Tl2HgSnSe4 in I-42m; r²SCAN; bulk elastic modulus 27 GPa